Simulation summary

Crystal & Symmetry & System & Functional & Remark & Result \\
\hline
Mg5Rh4In & P4/mmm & - & r²SCAN & - & a-axis length 3.140 Å; c-axis length 16.37 Å \\
MgTe & R-3m & Bi substituting for Te, 1 in 14 & HSE06+D3(BJ) & doubtful: it includes the strain energy of another functional's geometry & energy of substitution 2.55 eV \\
Sr-Rh compound Sr$_2$Rh & - & (111) slab, ≈8 Å thick, Sr → Na substitution at the outermost Sr sites & PBEsol & - & EA 2.68 eV \\
Y-Pd-Au-In compound YPdAuIn & F$\bar{4}$3m, No. 216 & (110) slab, 7.2 Å thick & r²SCAN+SOC & - & E$_{vac}$ − E$_F$ 3.81 eV \\